formula & space group & theory & formation energy [eV atom⁻¹] & expt. \\
\hline
Zn4(NH2)2ClF5 & #6 & r2SCAN & -1.50 & - \\
CuZn3InS5 & #1 & r2SCAN & -0.84 & - \\
Ba7Ca16BeBr48 & #157 & r2SCAN0 & -2.39 & - \\
dibarium ferrite & #66 & r2SCAN+U & -2.34 & - \\
YBiAl2O6 & #26 & r2SCAN & -2.94 & - \\
Hf3SeS & #107 & r2SCAN+rVV10 & -1.19 & - \\
W5ReC6 & #189 & r2SCAN & -0.15 & - \\
In2S & P63/mmc & r2SCAN+rVV10 & -0.35 & - \\
CaSn3 & Pm-3m & PBEsol & -0.45 & formation enthalpy -180 kJ/mol \\
Ba2NdN2 & Immm & r2SCAN+rVV10 & -0.81 & - \\
NaAgGaAlO4 & #7 & HSE06 & -1.96 & - \\
Li3CuO3 & #136 & r2SCAN+rVV10 & -1.65 & - \\
RbF·H2O & #12 & r2SCAN & -1.79 & - \\
Ag2AlBSe4 & #82 & r2SCAN+rVV10 & -0.41 & - \\
CaMgTe2 & #166 & r2SCAN+rVV10 & -1.44 & - \\
Fe10Pt17Al3 & #2 & r2SCAN & -0.45 & - \\
Zr2BeAl3 & #166 & r2SCAN & -0.52 & - \\
Cu3Be3AlSiTe8 & #81 & r2SCAN+rVV10 & -0.30 & - \\
TlSn2Sb & #122 & r2SCAN & 0.11 & - \\
ThAgSbO & #129 & r2SCAN & -1.90 & - \\
Sr3GeO & R-3 & r2SCAN & -1.32 & - \\
VGaAl2 & #139 & r2SCAN+rVV10 & -0.32 & - \\
Hf11Ge2N10 & #164 & r2SCAN & -1.63 & - \\
Zn2In2N3 & #164 & r2SCAN & -0.01 & - \\
Ca2GaSbO6 & #148 & r2SCAN+rVV10 & -2.54 & - \\
Mn2AlSi & #139 & r2SCAN & -0.31 & - \\
Mn2CoAl & #216 & r2SCAN & -0.29 & - \\
galena (lead sulfide) & - & vdW-DF3-opt2 & -0.60 & formation enthalpy -100.4 kJ/mol (298 K) \\
YMnGe & #62 & r2SCAN & -0.70 & - \\
rubidium niobate & #99 & r2SCAN & -2.71 & - \\
LiFeIr2 & #225 & r2SCAN & -0.16 & - \\
RbBa7Sc4Nb4O24 & Cm & r2SCAN & -3.29 & - \\